First-principles data

Sc2AlCo3 (space group R-3m) (cell parameters taken from Sc2FeCo3) was studied in PBEsol+SOC, where its N(E) within ~0.2 eV of E_F equals 1.385 states/eV per atom.
Within PBEsol+DMFT, Ca2RhZnO6 (space group C2/m) is found to have a largest lasting magnetic moment of any d shell in the paramagnetic regime of 1.694 μB and a largest instantaneous d-shell magnetic moment of 2.174 μB.